DFT results

crystal; symmetry; theory; result
triclinic Mo₂NpK₃O₁₀; P1̄; hybrid DFT (HSE06); computed direct band gap 3.96 eV
orthorhombic Cu₅Y₃; Cmcm; DFT (r2SCAN); "absorptive part of the interband relative permittivity at 3 eV 9.0; absorptive part of the interband relative permittivity at 5 eV 5.3"
tetragonal CaNa₂P₄O₁₂; P4/nbm; DFT (r2SCAN); "3p orbital population per P atom (occupied states) 1.1; DOS-weighted average of E − E_VBM over occupied P 3p states -5.50 eV; 2p orbital population per O atom (occupied states) 5.1; DOS-weighted average of E − E_VBM over occupied O 2p states -2.65 eV"
FrVTeO6; Imma; DFT (r2SCAN); formation energy per atom -1.84 eV/atom
orthorhombic PtPd₂Si; Fmmm; DFT (r2SCAN); "free-carrier plasma energy without interband screening 2.93 eV; smallest principal Drude plasma energy ħω_p 2.69 eV; Q_LSP (−ε′/ε″) at 633 nm 0.06; solar energy absorption of an opaque layer 41 %; visible light transmittance of a 10 nm film 18 %; width of the hyperbolic frequency range 0.00 eV"
triclinic C₁₂H₁₄O₂S; P1̄; r2SCAN+rVV10; "C–H nearest-neighbor distance 1.08 angstrom; nearest-neighbour C–C distance 1.37 angstrom; C–O nearest-neighbor distance 1.37 angstrom; O–S nearest-neighbor distance 1.50 angstrom"
Ba3SrAg; Cm; DFT (r2SCAN); "product of resistivity and electron mean free path along the least favourable axis 86.7 ×10⁻¹⁶ Ω m²; spin polarization of the current 12 %"
Cu2MgO4; I41/a; r2SCAN+SOC; r2SCAN+SOC band gap 0.92 eV